ωB97M-V/SMD//B3LYP-D4 with no outer waters run on aqueous [WO3(H2SiO4)]²⁻, distorted trigonal bipyramidal, singlet, ligand bound by 2 O, protonated at O ×2; ligand, in any protonation state: silicate finished: lowest Wiberg bond order from W to the ligand's O = 0.34, highest Wiberg bond order from W to the ligand's O = 0.55, lowest Wiberg bond order from W to oxo = 1.43, highest Wiberg bond order from W to oxo = 1.44